| formula | method | crystal density [g/cm^3] | decomposition energy ΔE_d (compound minus competing phases) [meV per atom] | total DOS at the Fermi energy [per eV per atom] | expt. |
|---|---|---|---|---|---|
| CrB-type niobium monoboride | DFT (PBEsol) | 7.67 | -45 | 0.24 | density 7.5 g/cm³ (theoretical (X-ray) density) |